Computed values

Q: What does Meep, on r²SCAN give for SrRh2Bi2 (P2_1/m, No. 11)?
A: The ER of the wire-grid polarizer (WGP) at 365 nm is 18.3 dB and the pass-axis transmittance of the wire grid at 365 nm is 66 %.

Q: What does r2SCAN give for Sc2RhIn (P4/mmm, No. 123) (spin-orbit: if heavy)?
A: The electrical resistivity due to phonon scattering at room temperature in the direction of highest conductivity (r²SCAN plus any spin-orbit coupling correction) is 33.85 micro-ohm cm, the resistivity anisotropy ρ_max/ρ_min (r2SCAN, with any spin-orbit correction) is 1.34, the r2SCAN Ziman electron-phonon resistivity at 77 K, SOC-corrected where applicable is 7.43 micro-ohm cm, the temperature coefficient of the phonon-limited resistivity at room temperature (r2SCAN, with any spin-orbit correction) is 0.349 % per K, the τ_Drude(300 K) is 7.7 fs and the r2SCAN plasma frequency is 4.13 eV.

Q: What does r2SCAN give for Fe7CoAl2Si6 (R-3m, No. 166)?
A: The incompressibility is 261 GPa.

Q: What does r²SCAN+rVV10 give for Rh3PdIn4 (Im-3m)?
A: The atomic volume is 16 Å³/atom.

Q: What does r2SCAN give for VSe (P6_3/mmc, No. 194)?
A: The r2SCAN BTE mean free path Λ_50 at 50% thermal conductivity accumulation at room temperature is 24.0 nm and the four-phonon contribution to the total scattering rate of heat-carrying phonons at room temperature (BTE, r2SCAN) is 10.5 %.

Task: estimate the HSE06 result for HgGaAlSiAs4 (P222, No. 16).
Answer: computed E_gap 0.6 eV

Task: estimate the Boltzmann equation in PET-MAD, on a structure that the potential relaxed and DFT didn't result for Be2SiO4 (I-42d, No. 122) (temperature: 300).
Answer: mean lattice thermal conductivity κ_L at room temperature (BTE, machine learning potential) 89.51 W/mK, κ_L along the highest-κ_L direction (BTE, MLIP, 300 K) 89.90 W/mK, smallest eigenvalue of κ_lat (ML potential, phonon BTE, T = 300 K) 88.75 W/mK, lattice thermal conductivity anisotropy ratio κ_max/κ_min at room temperature (BTE, machine-learned potential) 1.01, directionally averaged lattice thermal conductivity κ_L of the isotopically pure crystal at room temperature from the phonon BTE with an ML potential 90.76 W/mK and avg. phonon linewidth/frequency (300 K, BTE, ML potential) 0.29 %

Q: What does r2SCAN give for NdOs3IrSb12 (R-3, No. 148)?
A: The atomic volume is 24 Å³/atom.

Task: estimate the r²SCAN+rVV10 result for GeBrCl2 (Pnma, No. 62) (spin-paired calculation).
Answer: theoretical density 3.64 g/cm3, cohesive energy of the solid 2.72 eV/atom and total DOS at the Fermi energy 0.458 per eV per atom

Task: estimate the r2SCAN result for OsB (P-6m2, No. 187).
Answer: reflectance difference between polarizations at 633 nm 3 points

Q: What does HSE06 give for Cs3CdGaTe4 (P212121)?
A: The atomic volume is 47 Å³/atom.

Q: What does r²SCAN+rVV10 give for the (201) facet of MgTe2 (Pnnm, No. 58)?
A: The specific surface energy is 0.5 J m⁻².

Task: estimate the r2SCAN result for RaPbSi (Pmn2_1, No. 31).
Answer: theoretical density 6.91 g/cm3, formation energy ΔE_cp relative to the most competing phases 40 meV atom⁻¹ and cohesive energy of the solid 3.42 eV/atom

Task: estimate the r²SCANh, of the electrons alone, at long wavelengths result for Ba2Pb2Ti3GeO12 (R3m, No. 160).
Answer: birefringence magnitude 0.054 and n 2.356

Task: estimate the r2SCAN result for the (0001) facet of Ge2W2Mo3N4Te6S2 (P3, No. 143).
Answer: specific surface energy 0.0 J m⁻²

Q: What does r2SCAN give for LiC5 (Cmmm, No. 65)?
A: The shear modulus is 123 GPa and the elastic modulus (E) is 295 GPa.